First-principles data

We ran DFT-r2SCAN on La4MgIn2 (R-3m) and found that its La–In nearest-neighbor distance is 3.26 angstrom and its La–Mg nearest-neighbor distance is 3.48 angstrom. We ran DFT-r2SCAN on CrFe3Rh4 (P4/mmm) and found that its Fe–Rh nearest-neighbor distance is 2.58 angstrom and its Cr–Rh nearest-neighbor distance is 2.63 angstrom. We ran r²SCAN+rVV10 on VS2 (P-6m2, No. 187) and found that its V–S nearest-neighbor distance is 2.36 angstrom. We ran r²SCAN+rVV10 on Hg3Te3SO12 (P-1, No. 2) and found that its S–O nearest-neighbor distance is 1.48 angstrom, its Te–O nearest-neighbor distance is 1.86 angstrom and its Hg–O nearest-neighbor distance is 2.09 angstrom. When Mg5NiPd4 (P4/mmm, No. 123) is calculated with DFT-r2SCAN, the Mg–Ni nearest-neighbor distance is 2.64 angstrom and the Mg–Pd nearest-neighbor distance is 2.72 angstrom. When Hf2ON2 (P1, No. 1) is calculated with DFT-r2SCAN, the Hf–N nearest-neighbor distance is 2.07 angstrom and the Hf–O nearest-neighbor distance is 2.12 angstrom. When CsCePdTe3 (Cmcm, No. 63) is calculated with r²SCAN+rVV10, the Pd–Te nearest-neighbor distance is 2.66 angstrom, the Ce–Te nearest-neighbor distance is 3.06 angstrom and the Cs–Te nearest-neighbor distance is 3.78 angstrom. We ran DFT-r2SCAN on La3Pd4Cu4 (Immm, No. 71) and found that its shortest Cu–Cu distance is 2.42 angstrom, its Pd–Cu nearest-neighbor distance is 2.56 angstrom and its La–Cu nearest-neighbor distance is 3.00 angstrom. We ran DFT-r2SCAN on SrNi4Ga6 (P-6m2, No. 187) and found that its Ni–Ga nearest-neighbor distance is 2.42 angstrom, its shortest Ni–Ni distance is 2.49 angstrom and its Sr–Ga nearest-neighbor distance is 3.13 angstrom. We ran DFT-r2SCAN on Sr2Pd4CuP3 (P-4m2, No. 115) and found that its Pd–P nearest-neighbor distance is 2.40 angstrom, its Pd–Cu nearest-neighbor distance is 2.47 angstrom and its Sr–Cu nearest-neighbor distance is 3.22 angstrom. We ran DFT-r2SCAN on RbBiO3 (R-3) and found that its Bi–O nearest-neighbor distance is 2.12 angstrom and its Rb–O nearest-neighbor distance is 2.75 angstrom. When Zr4SnSe8 (R-3m, No. 166) is calculated with r²SCAN+rVV10, the Zr–Se nearest-neighbor distance is 2.69 angstrom and the Sn–Se nearest-neighbor distance is 2.88 angstrom.